Calculations on palladium grain-boundary diffusion along the CSL Σ5 (310)[001] symmetric tilt boundary in face-centred cubic copper with RPBE (remark: the same calculation in r2SCAN missed its lab check) yield a migration barrier of the pair of substitutional Pd and a vacancy on Cu sites (along [001]) of 0.81 eV, a migration barrier of the pair of substitutional Pd and a vacancy on Cu sites (along [1-30]) of 0.97 eV, a migration barrier of the Pd interstitial or interstitialcy (along [001]) of 0.95 eV and a migration barrier of the Pd interstitial or interstitialcy (along [1-30]) of 1.03 eV.